Simulation summary

According to revTPSS, A15 Mo3Al (space group Pm-3n) has a density of states N(E) averaged over approximately EF ± 0.2 eV of 0.440 states/eV per atom.